compound; space group; case; measured; theory; result
wurtzite MnO; P63mc, No. 186; AFM, alternating (0001) planes; MnO (Fm-3m): ordered moment 4.58 μB (for Mn); LAK; largest atomic spin magnetic moment 4.356 Bohr magnetons
CsCrP2Se7; C2; +0.5% uniaxial strain along [100]; -; PBE; "largest atomic spin magnetic moment 2.845 Bohr magnetons; energy relative to the unstrained structure 0.101 meV/atom; applied uniaxial stress (σ > 0 for tension) 0.216 GPa"
CrScF5; Immm; -; -; PBEsol; largest atomic spin magnetic moment 3.471 Bohr magnetons
NiBr2; R-3m; -; ordered moment 2 μB (CdCl2 type, for Ni); vdW-DF-C09; largest atomic spin magnetic moment 1.356 Bohr magnetons